Calculated properties

r2SCAN gives trigonal samarium oxysulfide [P-3m1] a G of 64.7 GPa, a Young's modulus E of 165 GPa, a Poisson's ratio of 0.27, a mass per unit volume of 6.83 g cm⁻³, a bulk modulus of elasticity of 121 GPa and an elastic anisotropy index Aᵁ of 0.10. Experiment gives Sm2O2S (P-3m1) a density of 6.9 g/cm³ (hexagonal).